Simulation summary

formula, symmetry, system, functional, remark, result
Mg-doped zinc-blende ZnS (25% of cations replaced), -, "zero external stress, random alloy modelled by one Zn36Mg12S48 SQS", LDA, not checked against measurements, unit-cell dimension a 5.370 Å
"SiN:H (Si-rich, amorphous, H content 13 at.%, model Si52N56H16)", -, "one NH3 molecule, at rest in the deepest energy well of a single cell, centered 1.93 Å from the closest atom of the undisturbed matrix, with a closest contact of 1.88 Å between N and H", r2SCAN+rVV10, "the glass is a bond-switching model; for the intact gas, which may also react with the glass", q_Bader(molecule) 0.02 e; maximum intramolecular bond length d_max 1.022 Å; maximum displacement magnitude among the glass matrix atoms 0.26 Å; host strain energy 0.07 eV
4H-SiC, -, "F-F pair (F_C–F_i), quasi-cubic C site, spin moment 1 μB in charge state +1 and 0 μB in charge state 0", HISS, such values missed their lab check, full width at half maximum of the emission band at 0 K for hole capture at charge 0 0.28 eV
α-cristobalite SiO2(101) surface with 4.9 single silanol groups per nm², -, "band of the bend of OH bonded to Si (mixed with the Si-O stretch of OH bonded to Si; one mode per cell) at the reacting site before the step O-Hf(OMe)3* + H2S → O-Hf(OMe)2(SH)* + MeOH (earlier: Hf(OMe)4 monomer binds at O-H and loses OMe as MeOH), 1.6 nm² per periodic cell", rev-vdW-DF2, not checked against measurements, "integrated IR absorption intensity per cell, polarised along the surface normal 50 km/mol"
Ru2Al3, "I4/mmm, No. 139", "free-standing (101) nanofilm (thickness 0.66 nm), 11-layer slab, Al-terminated on both sides, outermost Al–Al interlayer spacing 0.58 Å before relaxation, transport along [1-1-1] at 300 K", RPBE on rescaled r2SCAN geometries, not checked against measurements, ballistic Landauer conductance per unit width at μ − E_F = -0.2 eV 3.66 G₀/nm; ballistic Landauer conductance per unit width at μ − E_F = -0.1 eV 3.46 G₀/nm; ballistic Landauer conductance per unit width at μ − E_F = +0.1 eV 2.92 G₀/nm; ballistic Landauer conductance per unit width at μ − E_F = +0.2 eV 2.75 G₀/nm
aqueous equilibrium [WO3(OH)]⁻ + C2H4O3 ⇌ [WO2(C2H2O3)(OH)(H2O)]⁻, -, "ligand, in any protonation state: glycolate", PBE0-D3(BJ)/SMD//B3LYP-D4 with 12 explicit outer waters, "not checked against measurements, and ωB97M-V/SMD's mean absolute error on binding constants is 2.5 log units", logarithmic equilibrium constant log K at 25 °C 5.3
clean Pd(111) single-crystal surface, -, "ordered monolayer of the carboxylic acid C5H10O2 (R-COOH → RCOO* + ½ H2, R = butyl), coverage 4.36 molecules nm⁻², 2 per surface cell", optB88-vdW on rev-vdW-DF2 geometries, not checked against measurements; r2SCAN+rVV10's magnetism here may be an artefact, monolayer formation energy per molecule from the uncoated substrate and the vapor (negative values favorable) -0.86 eV
single-layer WSe2 nanosheet, -, "one impact of a neutral 25 eV H atom, normal incidence, impact line 0.51 Å from a top Se atom and 1.48 Å from a W atom 1.7 Å below the top, slab at 0 K, at peak force on the projectile", r2SCAN molecular dynamics, "the pseudopotentials make the closest collision's repulsion too low; one trajectory, not a mean", F_projectile 110.8 eV/Å; projectile–nearest Se distance 0.74 Å; depth of the impinging particle referenced to the topmost atom of the host (positive downwards) -0.24 Å; projectile kinetic energy 0.91 eV
10-cation-layer free-standing (110) slab of NaCl-type ZnO (Fm-3m), -, "(2×2) cell, 3 HF(ads)/51 Å² on each side", r2SCAN+rVV10, not checked against measurements, "effective co-ordination number of cation layer 1, counting inwards from each face and averaging the two 4.2; effective co-ordination number of cation layer 2, counting inwards from each face and averaging the two 5.9; effective co-ordination number of cation layer 3, counting inwards from each face and averaging the two 5.9; effective co-ordination number of cation layer 4, counting inwards from each face and averaging the two 6.0; effective co-ordination number of cation layer 5, counting inwards from each face and averaging the two 6.0"
the reaction Hf(CH3O)(MeCp)2(CH3)* + H* → Hf(CH3O)(MeCp)(CH3)* + MeCpH* on Si-terminated HfSi(210) (axes b < c < a), -, MeCpH: 1-methylcyclopentadiene, harmonic transition-state theory on r2SCAN+rVV10//rev-vdW-DF2, "the same calculation in rev-vdW-DF2 missed its lab check on barriers; the path may rise further; only an estimate, as no saddle converged", "common logarithm of the rate constant of the forward reaction in s⁻¹ per site, at 200 °C and unit coverages -4.0; common logarithm of the rate constant of the forward reaction in s⁻¹ per site, at 300 °C and unit coverages -0.8; common logarithm of the rate constant of the forward reaction in s⁻¹ per site, at 400 °C and unit coverages 1.4; common logarithm of the rate constant of the back reaction in s⁻¹ per site, at 300 °C and unit coverages -6.5"
amorphous oxide of Ga and Zn in the atomic ratio 1:5, -, "Zn atom (neighbours O at 1.96, 1.98 and 1.99 Å; H at 1.67 Å; nearest metal Zn at 2.96 Å; 1.67 Å from the defect) at interstitial H (charge -1; as H on metal; nearest metals Zn at 1.7 Å, Zn at 1.8 Å, Zn at 2.9 Å, Zn at 3.0 Å and Ga at 3.1 Å)", r2SCAN ΔSCF, "not checked against measurements; a learned potential made the glass; usually not the lowest form at this charge; without the cell's charged background, about 0.2 eV higher per unit of positive charge", Zn 2p binding energy relative to the average for zinc in the defect-free film 0.35 eV
hydroxylated monoclinic ZrO2(-111) surface (4.5 bridging OH/nm²), -, "C atom (bonded to 2 H, N and C; one of 4 alike) of intact adsorbed Hf(NEtMe)4, areal coverage of 0.75 per square nanometer", r2SCAN on r2SCAN+rVV10 geometries, "at best metastable, as a reacted form is lower; a bond of the surface opens", "ground-state Bader charge of C 0.34 e; final-state partial charge on C from Bader analysis, including the charge of the core hole -0.77 e; adsorbate Bader electron gain in the core-hole state (overstates charge transfer) 0.16; difference between the highest and lowest initial-state C 1s shifts of like atoms 0.45 eV"
amorphous oxide of In and Zn in the atomic ratio 1:1, -, "O atom (bonded to 3 In and 1 Zn; 2.81 Å from the defect) at an O vacancy holding one H (charge +1; as H on metal; the missing O was bonded to 1 In and 3 Zn; nearest metals In at 1.8 Å, Zn at 2.1 Å, Zn at 2.3 Å, Zn at 3.1 Å and Zn at 3.3 Å)", HSE06 on r2SCAN geometries, such values missed their lab check; a learned potential made the glass; includes a lasting rearrangement of the glass, ¹⁷O quadrupolar coupling constant C_Q 2.60 MHz
clean Ir(111) single-crystal surface, -, "ordered monolayer of the carboxylic acid C3H6O2 (R-COOH → RCOO* + ½ H2, R = ethyl), coverage 5.24 molecules nm⁻², 1 per surface cell", r2SCAN+rVV10 on rev-vdW-DF2 geometries, not checked against measurements, bare-substrate work function 5.64 eV
Mo-on-W substitutional defect in suspended monolayer 2H-WS2 subjected to 2% equibiaxial tension, -, -, rev-vdW-DF2, not checked against measurements, neutral formation energy with elemental references body-centred cubic molybdenum and tungsten -0.21 eV
elementary step *SiClI → *SiI + *Cl on tetragonal-phase MoSi2(110) with mixed Mo/Si termination, -, -, optB88-vdW//rev-vdW-DF2, the same calculation in rev-vdW-DF2 missed its lab check, activation energy from the adsorbed reactant 0.43 eV
uncovered (110) face of molybdenum, -, "band of the wag of NH2 bonded to two Mo (mixed with the twist of NH2 bonded to two Mo; the higher in wavenumber of 2 such; one mode per cell) at the reacting site after the step N2H4 → NH2* + NH2* (N2H4 dissociates at its N-N bond), 1.1 nm² per periodic cell", PBEsol, not checked against measurements; the product may have lower forms, "integrated IR absorption intensity per cell, polarised along the surface normal 0.2 km/mol"
the reaction CHCNH* → CCNH* + H* on Pt(111), -, -, rev-vdW-DF2, this method missed its lab check, activation energy from the adsorbed reactant 0.84 eV
transition state of the gas-phase protolysis ScCp3 + N2H4 → Sc(NH2NH)Cp2 + CpH, -, reaction step 2 of 2 on the singlet potential energy surface, ωB97X-D3(BJ), -, modulus of the imaginary frequency ω‡ 1422 cm^-1; total Hirshfeld charge of the reactant 1 fragment -0.11 e
germanium (100)-(2×1) with a single bromine on each dimer atom, -, "etch step (*Ge)2GeBr2 + Br(g) → (*Ge)GeBr3 + *Ge• (Br• breaking the Ge-Ge back bond; once the site has reacted with 1 Br2), 1.28 nm² slab cell", HSE06-D3(BJ)//r2SCAN+rVV10, this method missed its lab check on barriers; includes the strain of a crowded layer; its electronic state is in doubt; one ligand starts as a bridge to another atom; other bonds change too; semilocal DFT tends to lower or remove radicals' barriers, "activation barrier relative to the adsorbed state 0.41 eV; reverse barrier from an intermediate 1.42 eV; overall activation energy, taken as the largest climb from any state to a later one 0.81 eV"
amorphous HfO2 surface model (OH coverage = 6.7 nm⁻²), -, "band of the symmetric Hf-O stretch of O bonded to two Hf (one mode per cell) at the reacting site after the step O-H* + O-HfCl3* → (O)2HfCl2* + HCl (earlier: HfCl4 binds at O-H and loses Cl as HCl), 1.2 nm² per periodic cell", rev-vdW-DF2, "not checked against measurements; one small patch, and a learned potential made the glass; the product may have lower forms", "integrated IR absorption intensity per cell, polarised along the surface normal 46 km/mol"
the aqueous cleavage of the Si-H bond of Si(SiH3)3-H (a cluster model of silicon) by F⁻, -, "2 further explicit waters, etchant at 1 mol/L, associative path", ωB97M-V/SMD//B3LYP-D4, this method missed its lab check, ΔE‡_elec(gas) contribution to ΔG‡ (25 °C) 24.4 kJ mol⁻¹; contribution of implicit solvation to the free energy of activation at 25 °C 39.2 kJ mol⁻¹; zero-point component ΔE_ZPE of the Gibbs activation energy at 25 °C -12.6 kJ mol⁻¹; thermal enthalpy term in the activation free energy at 25 °C 1.6 kJ mol⁻¹; contribution of the entropy of activation to ΔG‡ at 25 °C (−TΔS‡) 47.3 kJ mol⁻¹
beta-Si3N4, -, "C-vacancy pair (CN–VN), first N site 3-coordinate by Si, mean 1.73 Å, second N site 3-coordinate by Si, mean 1.74 Å, spin-only moments 0 μB (charge 0) and 1 μB (charge -1)", HSE06, one vibration describes it poorly; such values missed their lab check, "Huang–Rhys factor in charge state 0, starting from the geometry of charge state -1 41; effective mode energy in charge state 0, one-dimensional 0/-1 configuration coordinate 24 meV; Huang–Rhys factor in charge state -1, starting from the geometry of charge state 0 43; effective mode energy in charge state -1, one-dimensional 0/-1 configuration coordinate 33 meV; full width at half maximum of the emission band at 0 K for hole capture at charge -1 0.46 eV"
SiHF(ads) → SiF(ads) + H(ads) on CoSi2(110) with mixed Co/Si termination, -, -, harmonic transition-state theory on rev-vdW-DF2, this method missed its lab check on barriers, "decadic logarithm of the forward rate coefficient in s⁻¹ at 200 °C 10.5; decadic logarithm of the forward rate coefficient in s⁻¹ at 300 °C 10.9; decadic logarithm of the forward rate coefficient in s⁻¹ at 400 °C 11.1; common logarithm of the rate constant of the back reaction in s⁻¹ per site, at 300 °C and unit coverages 7.1"
amorphous In-Ga-Zn oxide (In:Ga:Zn = 1:4:1), -, "O atom (bonded to 1 In and 2 Ga; 2.53 Å from the defect) at an O vacancy (charge +2; the missing O was bonded to 2 Ga and 1 Zn; nearest metals Ga at 1.6 Å, Ga at 2.4 Å, Zn at 2.7 Å, Ga at 3.0 Å and Ga at 3.5 Å)", HSE06 on r2SCAN geometries, such values missed their lab check; a learned potential made the glass; includes a lasting rearrangement of the glass, ¹⁷O quadrupolar coupling constant C_Q 4.22 MHz
amorphous oxide of In and Ga in the atomic ratio 2:1, -, "In atom (bonded to 5 O; 3.72 Å from the defect) at an O vacancy (charge +2; the missing O was bonded to 1 In and 2 Ga; nearest metals Ga at 2.1 Å, Ga at 2.2 Å, In at 2.3 Å, Ga at 3.2 Å and In at 3.5 Å)", r2SCAN, "not checked against measurements; a learned potential made the glass; without the cell's charged background, about 0.2 eV higher per unit of positive charge; with the core hole its sign may differ", "initial-state In 1s core-level binding energy shift relative to the In average in the defect-free film -0.14 eV; ΔE_B(In 1s, initial state) with respect to the same site in the defect-free cell 0.09 eV"
amorphous Ga2O3, -, "O atom (bonded to 4 Ga at 1.92 to 2.24 Å), defect-free, quenched sample 5", r2SCAN with semicore states, "such values missed their lab check; a learned potential made the glass; the sign means little, as η is near 1", ¹⁷O quadrupolar coupling constant C_Q 2.65 MHz
amorphous oxide of In and Zn in the atomic ratio 1:2, -, "O atom (bonded to 1 In and 3 Zn at 2.00 to 2.17 Å), defect-free, melt-quenched sample 4", r2SCAN with semicore states, "such values missed their lab check; a learned potential made the glass; the sign means little, as η is near 1", ¹⁷O quadrupolar coupling constant C_Q -2.20 MHz
O monovacancy near the interface of ZnO(11-20) capped with amorphous Al2O3, -, "1.7 Å into the amorphous Al2O3 from interface 1, total charge 0, reaction: the O vacancy + H2 → 2 H on its cations", r2SCAN, "one path at one site in one model; the products have a lower arrangement; only H's modes are counted, with one too many at the saddle; not checked against measurements", "vibrational zero-point term in the forward activation barrier for ¹H -0.159 eV; ΔZPE of the forward barrier for D -0.112 eV; ZPE correction to the reverse activation energy (H) -0.133 eV; zero-point correction to the reverse barrier with deuterium -0.094 eV; zero-point energy correction to the reaction energy, with hydrogen -0.026 eV; reaction-energy shift from zero-point motion for ²H -0.018 eV"
"fluorinated monoclinic HfO2(-111), with 18.3 F per nm²", -, "top Hf atom (originally bonded to 6 F; already out on the surface, 6.3 Å from its lattice site) carrying 1 CO, in a rebuilt form of the surface, 1.31 nm² cell", r2SCAN+rVV10, "a state may be metastable; the surface has many rebuilt forms, and lower ones may exist; the surface is metastable, as it has a lower form", Bader partial charge on the hafnium atom 2.85 e; total Bader charge on the ligands 0.08 e; outward relaxation of the Hf atom -0.19 Å; shortest Hf–surface bond length 2.00 Å; number of surface atoms still bonded to the Hf atom 3
the reaction ZrI4(g) + 4 SiH3N(CH3)2(g) → ZrSi2(s) + 4 CH3NCH2(g) + 2 SiI2(g) + 8 H2(g), -, -, rev-vdW-DF2, "this method missed its lab check, putting depositions too far uphill", "electronic contribution to the reaction energy 8.40 eV; reaction free energy ΔG(T = 200 °C, p_i = 1 bar for each gas) 1.95 eV; reaction free energy ΔG(T = 300 °C, p_i = 1 bar for each gas) 0.82 eV; reaction free energy ΔG(T = 400 °C, p_i = 1 bar for each gas) -0.32 eV"
H2 adsorbed on Rh(111) precovered with 1.9 hfac per nm², -, "1.57 nm² cell, hfac: hexafluoroacetylacetonate", r2SCAN+rVV10//rev-vdW-DF2, the same calculation in rev-vdW-DF2 missed its lab check on clean surfaces; the slab's lower magnetic state isn't used, ΔE_ads (negative for stable adsorption) -0.64 eV